{"formula": "(11-20)-oriented CsGeBiBr6 surface", "sg": "No. 149", "case": "10.9 Å slab", "xc": "HSE06", "computed band gap [eV]": 3.54}
{"formula": "(010)-oriented GaCrAg2F8 surface", "sg": "No. 65", "case": "11.4 Å slab", "xc": "HSE06", "computed band gap [eV]": 4.12}